C2Ir2La3Sb (Pmmm, No. 47) | r²SCAN+rVV10 | largest plasma energy ħω_p along any direction 7.00 eV | plasma frequency anisotropy (ωp,max − ωp,min) 5.11 eV